Simulation summary

PBE0-D3(BJ) on r2SCAN+rVV10 geometries predicts that the reaction Si-H + H2O → Si-OH + H2 of one molecule with one Si-H bond in amorphous hydrogenated silicon-rich nitride (SiN:H) with 13 atomic percent hydrogen (simulation cell Si52N56H16) (at one 1.49 Å bond picked for a low transition state, with the attacked Si bonded to 1 H, 2 N and 1 Si, and the leaving H to 1 Si) (remark: not checked against measurements; the glass is a bond-switching model) has an initial-state energy (molecule next to the bond) referenced to the free gas and the bare glass of 0.01 eV.
rev-vdW-DF2//r2SCAN+rVV10 gives SF6/Si(100)-p(2×2), clean surface with buckled dimers (coverage 0.85 per nm², reacted: split into SF3 (on Si) and 3 × F (on Si), 3 S-F bonds opened) (remark: the same calculation in r2SCAN+rVV10 missed its lab check; other products may be lower) a reactive adsorption energy from the gas (negative if exothermic) of -8.89 eV.
ωB97X-D3(BJ) gives gaseous Ga(SiCl3)Cl2⁻ (doublet, anion of: dichloro(trichlorosilyl)gallium) a distance between Ga and Si of 2.434 angstrom, a r(Ga-Cl) (center to ligand) of 2.241 angstrom, a Cl–Ga–Cl valence angle of 108 degrees and a θ(Cl–Ga–Si) of 106 degrees.
harmonic transition-state theory on rev-vdW-DF2 gives the reaction CuI* + Al* → AlI* + Cu* on Al-terminated θ-CuAl2(001) (remark: this method missed its lab check on barriers; the surface itself rearranges; the saddle is only one stage's, and another may be higher; DFT didn't follow the whole path) a 300 °C reverse rate constant per site at unit coverages, log10(k/s⁻¹) of 13.1.
optB88-vdW//rev-vdW-DF2 predicts that CoAl(110) slab with Al/Co termination and a PF3 adsorbate layer (0.91 nm² cell) (remark: not checked against measurements; at best metastable in rev-vdW-DF2; a forced packing, past saturation) has a coverage-averaged adsorption energy at 7.7/nm², per adsorbate, negative when stable of -0.34 eV.
RPBE//rev-vdW-DF2 predicts that SiI* + H* → HI* + Si* on the silicon-terminated (112) surface of tetragonal WSi2 (remark: only an estimate, as no saddle converged) has an ETS − EIS, with the reactants adsorbed separately as the initial state of 1.50 eV.
r2SCAN+rVV10//rev-vdW-DF2 gives MoOBr4* → MoOBr3* + Br* on the Si-terminated tetragonal MoSi2(112) surface (remark: this method puts whole depositions too far uphill; the surface itself rearranges) a reaction energy relative to isolated adsorbed species, without coadsorbate interactions of -1.51 eV.
r2SCAN meta-GGA predicts that O vacancy with added Cl near the amorphous SiO2/amorphous InGaZnO4 interface (model 2) (1.3 Å into the amorphous InGaZnO4 from interface 2) (remark: one site in one model; a lower structure may be missing; not checked against measurements) has a Cl binding energy with EF at the valence band edge of a-InGaZnO4 (free-atom reference, positive = bound) of 1.49 eV, an energy gain on capture of a free Cl atom (positive if bound), Fermi level at the centre of the a-InGaZnO4 gap of 2.25 eV and a dissociation energy for release of a free Cl atom, EF = E_CBM of a-InGaZnO4 of 3.00 eV.
r2SCAN+rVV10 predicts that non-polar orthorhombic (Pbcn) HfO2 with Te on 6.25% of the cation sites (stress-free, one quasi-random Hf30Te2O64 cell) has a mean Bader net atomic charge on tellurium of 2.50 e, a mean Bader net atomic charge on hafnium of 2.74 e and a mean Bader net atomic charge on oxygen of -1.36 e.
DD-r2SCAN predicts that a B substitutional (B_Ge) in germanium-I (in its lowest form at each charge) has a trace of the relaxation volume tensor for q = -1, EF at the VBM of -22.2 Å³, a ΔV_rel (q = -1, EF = EC) of -29.9 Å³, a dΔE_f/dε for (001) in-plane biaxial strain (positive in tension), q = -1, εF = 0 at the VBM of 133 meV/% and a ∂E_form/∂ε for [110] uniaxial loading with free lateral relaxation, tensile strain positive, charge -1, Fermi energy at the VBM of 65 meV/%.
HSE06 hybrid DFT gives interstitial H near the HfO2/Si(001) interface (0.9 Å into the Si from interface 1, the upper (001) face of Si against HfO2, bonded to 1 O at charge +1, bonded to 1 Si at charge -1) (remark: one site in one model; its depth differs with its charge) a net spin moment of the cell at charge +1 of 0.00 μB, a H–O bond length, the shortest bond of the H atom, in charge state +1 of 0.969 angstrom and a q_IAO(H), charge state +1 of 0.38 e.
HSE06 hybrid DFT gives substitutional Bi on the P site (Bi_P) in ZB indium monophosphide (neutral) a separation between the bismuth atom and each of its 4 nearest indium atoms of 2.78 angstrom and a Bi–In bond-stretching force constant (4 nearest In neighbours) of 6.4 eV/Å².
LAK + Boltzmann transport with a constant mean free path gives LiRhAl2 [Fm-3m, cubic] (r2SCAN structure) (remark: not checked against measurements) a three-axis-averaged transverse orbital Δρ/ρ(0) at Bℓ = 100 T nm (ℓ the mean free path) of 0.37 %, a three-axis-averaged transverse orbital Δρ/ρ(0) at Bℓ = 1000 T nm (ℓ the mean free path) of 15 %, an orbital Δρ∥/ρ0 averaged over three axes at Bℓ = 100 T·nm of 0.23 % and an orbital Δρ∥/ρ0 averaged over three axes at Bℓ = 1000 T·nm of 9.6 %.
RPBE on rescaled PBEsol geometries gives the (401) surface of Al [Fm-3m] (unreconstructed, vicinal to (100)) (remark: not checked against measurements) a surface energy γ of 0.93 J/m2. Experimentally, Al (Fm-3m) has a mean surface energy of 1.14 J/m² (at 23-32% of melting temperature, possibly oxidized surface, void annealing).
r2SCAN meta-GGA gives a Ga atom (neighbours O at 1.88, 1.92, 1.94 and 2.11 Å; H at 1.67 Å; nearest metal In at 3.00 Å; 1.67 Å from the defect) at an O vacancy holding one H (charge -1; as H on metal; the missing O was bonded to 3 In and 1 Ga; nearest metals In at 2.0 Å, Ga at 2.1 Å, In at 2.5 Å, In at 3.3 Å and In at 3.6 Å) in amorphous indium-gallium oxide (3:1 In:Ga) (remark: not checked against measurements; a learned potential made the glass; it may ionize in a larger cell; metals trap two of the electrons, and in HSE06 such forms are almost never as stable as charge +1; includes a lasting rearrangement of the glass; without the cell's charged background, about 0.2 eV higher per unit of positive charge; with the core hole its sign may differ) a Ga 1s XPS binding energy shift (initial-state approximation) referenced to the mean of all Ga sites in the defect-free film of 0.46 eV and an initial-state Ga 1s core-level binding energy shift relative to the same atom in the defect-free structure of 0.07 eV.
PBE0-D3(BJ) predicts that the gas-phase reaction PdI2 → PdI + I has a R(Pd-I_LG) in the reactant, LG = leaving group of 2.460 angstrom, a total Mayer-Wiberg bond order to the leaving ligand of 0.81, a relaxed force constant of the breaking bond of 184 N/m, a q_Bader(leaving ligand) in the reactant of -0.08 e and a De to unrelaxed fragments of 202 kJ mol⁻¹.
transition-state theory with Eckart tunneling on ωB97M-V//ωB97X-D3(BJ) predicts that the gas-phase ligand exchange Ru(Me-amd)2(CO)2 + Al(CH3)3 → Ru(Me-amd)(CH3)(CO)2 + Al(Me-amd)(CH3)2 (Me-amd: N,N'-dimethylacetamidinate) (remark: not checked against measurements; overstated, as the saddle lies below the reactants) has a log10 k_HPL at 100 °C (k in cm³/molecule/s) of -13.8, a log10 k_HPL at 200 °C (k in cm³/molecule/s) of -14.4, a log10 k_HPL at 300 °C (k in cm³/molecule/s) of -14.8 and a log10 k_HPL at 400 °C (k in cm³/molecule/s) of -15.0.
RPBE predicts that interstitial N at the metastable form of the coincidence interface of NiAl(110) with N-terminated wurtzite AlN(000-1) (one solute atom per 0.93 nm², matched at 8:11 surface cells, rotated by 12.4°, AlN strained by 3.7% and -2.7%) (remark: the same calculation in r2SCAN missed its lab check; an idealized interface, with no sites tried inside the AlN; the clean interface may be only metastable; the conductor would break within itself first; the fracture surfaces are metastable; includes a transfer of charge that parted faces wouldn't have) has a Rice-Wang change in work of separation per solute atom, solute on the AlN fracture surface (negative if embrittling) of -0.92 eV.
LAK on r2SCAN geometries gives an O atom (bonded to 1 In, 1 Ga and 1 Zn; 3.84 Å from the defect) at interstitial H (charge -1; as H on metal; nearest metals Zn at 1.7 Å, In at 2.0 Å, Zn at 2.1 Å, Ga at 2.7 Å and Ga at 3.4 Å) in amorphous InGaZnO4 cooled from the melt at 270 K/ps (remark: such values missed their lab check; a learned potential made the glass; usually not the lowest form at this charge) a C_Q(¹⁷O) of -5.25 MHz.
r2SCAN meta-GGA gives an isolated 0.44 nm thick (110) slab of Ag (metallic silver) [Fm-3m, cubic] (3 atomic layers) a DOS at EF of 0.292 states/(eV atom).
PBE0-D3(BJ)//ωB97X-D3(BJ) predicts that the gas-phase ligand-exchange reaction SiCl4 + AlH(CH3)2 → SiHCl3 + Al(CH3)2Cl (remark: not checked against measurements) has a singlet TS enthalpy at 298 K with respect to the isolated reactants (step 2 of 2) of -17.6 kJ mol⁻¹.
ωB97M-V/C-PCM//B3LYP-D4 gives the aqueous oxidation of the Ge-Si bond of Ge(SiH3)F2-SiH3 (a cluster model of SiGe) by H2O2 (3 further explicit waters, etchant at 1 mol/L, multistep oxidation) (remark: this method missed its lab check; ωB97M-V's barriers for Ge and SiGe are far above those from measured etch rates) an activation free energy at 25 °C (largest rise from the reactants or any earlier minimum) of 80.1 kJ mol⁻¹ and a log10 k (Eyring, per bond, k in s⁻¹, 25 °C, 1 M etchant) of -1.2.
r2SCAN+rVV10 gives bis(cyclopentadienyl)dimethylhafnium adsorbed on a full inhibitor layer of aniline (bound by aniline + OH* → C6H6N* + H2O; 4.2 per nm²) on amorphous HfO2 film surface with an areal OH density of 6.7/nm² (1.19 nm² cell) (remark: one patch of a glass that a learned potential made) a closest approach of the molecule's H to any inhibitor C atom of 2.57 angstrom, a Δz of the precursor's Hf from the undisturbed layer's top heavy atom, positive above it of 1.6 angstrom and a net Bader charge of the adsorbed molecule of -0.01 e.
rev-vdW-DF2 predicts that MoO2Br2 on Si/Mo(110) at an Si precoverage of 10.7 atoms/nm² (1.12 nm² cell) (remark: this method missed its lab check on clean surfaces; an adsorbed state may be short-lived; it may split as it lands) has a shift in adsorption energy vs. the clean surface (positive if weaker) of 3.06 eV.